First-principles data

Task: estimate the DFT (r2SCAN) result for an O atom (bonded to 2 Ga and 1 Zn; 2.75 Å from the defect) at an O vacancy holding one H (charge -1; as H on metal; the missing O was bonded to 1 Ga and 3 Zn; nearest metals Zn at 1.8 Å, Zn at 1.9 Å, Zn at 1.9 Å, Ga at 2.3 Å and Zn at 3.2 Å) in amorphous Ga-Zn oxide (Ga:Zn = 1:2) (remark: not checked against measurements; a learned potential made the glass; metals trap two of the electrons, and in HSE06 such forms are almost never as stable as charge +1; without the cell's charged background, about 0.2 eV higher per unit of positive charge; with the core hole its sign may differ).
Answer: initial-state O 1s binding-energy shift (relative to its element's mean in the defect-free film) -0.11 eV and initial-state O 1s binding-energy shift (relative to the same atom without the defect) 0.10 eV

Q: What does DFT (r2SCAN) give for an O atom (bonded to 2 In and 2 Zn; 2.74 Å from the defect) at an O vacancy with one H 2.2 Å away (charge -1; as H on metal; the missing O was bonded to 2 In and 1 Zn; the metals nearest to the vacant site are In at 1.6 Å, In at 1.8 Å, Zn at 2.3 Å, In at 3.2 Å and In at 3.3 Å) in amorphous InZnO_x (In/Zn = 1/1) (remark: not checked against measurements; a learned potential made the glass; the structure isn't a minimum in HSE06; it may ionize in a larger cell; metals trap two of the electrons, and in HSE06 such forms are almost never as stable as charge +1; without the cell's charged background, about 0.2 eV higher per unit of positive charge; with the core hole its sign may differ)?
A: The initial-state O 1s binding-energy shift (relative to its element's mean in the defect-free film) is 0.08 eV and the initial-state O 1s binding-energy shift (relative to the same atom without the defect) is 0.14 eV.

Q: What does DFT (r2SCAN) give for an O atom (bonded to 2 In and 1 Zn; to 2 In and 2 Zn without the defect; 2.31 Å from the defect) at an O vacancy (charge 0; the missing O was bonded to 2 In and 2 Zn; nearest metals In at 1.2 Å, Zn at 2.0 Å, In at 2.5 Å, Zn at 2.7 Å and Zn at 3.6 Å) in amorphous InZnO_x (In/Zn = 1/5) (remark: not checked against measurements; a learned potential made the glass; with the core hole its sign may differ)?
A: The initial-state O 1s binding-energy shift (relative to its element's mean in the defect-free film) is 0.15 eV and the initial-state O 1s binding-energy shift (relative to the same atom without the defect) is 0.07 eV.

Task: estimate the DFT (r2SCAN) result for an O atom (bonded to 4 In; 3.56 Å from the defect) at an O vacancy holding two H (charge +2; as one H on metal and a hydroxyl; the missing O was bonded to 3 In; nearest metals In at 1.9 Å, In at 2.2 Å, In at 2.7 Å, In at 3.1 Å and In at 3.3 Å) in amorphous In-Zn oxide (In:Zn = 5:1) (remark: not checked against measurements; a learned potential made the glass; without the cell's charged background, about 0.2 eV higher per unit of positive charge; with the core hole its sign may differ).
Answer: initial-state O 1s binding-energy shift (relative to its element's mean in the defect-free film) 0.14 eV and initial-state O 1s binding-energy shift (relative to the same atom without the defect) -0.02 eV